DFT results

r2SCAN gives AsAu$_{5}$Pd$_{6}$ [Immm, no. 71] a reflectance at 450 nm of 52 %, a reflectance at 550 nm of 58 %, a reflectance at 633 nm of 62 % and a reflectance at 650 nm of 62 %. r²SCAN+rVV10 predicts that YSbOSe2 [P4/nmm] has a reflectance at 450 nm of 41 %, a reflectance at 550 nm of 45 %, a reflectance at 633 nm of 55 % and a reflectance at 650 nm of 56 %. r2SCAN predicts that ScAg3Au [Cm] has a reflectance at 450 nm of 51 %, a reflectance at 550 nm of 55 %, a reflectance at 633 nm of 60 % and a reflectance at 650 nm of 61 %. r2SCAN gives Ni7Ir [Fm-3m] a reflectance at 450 nm of 72 %, a reflectance at 550 nm of 70 %, a reflectance at 633 nm of 68 % and a reflectance at 650 nm of 68 %.